When Hf6InPb (P-6m2) is calculated with SevenNet-0 (machine-learned potential) (remark: doubtful: the cell and its end members may not have kept one structure), the formation energy referenced to the P63/mmc phases of Hf3In and Hf3Pb is 5.715 meV per atom.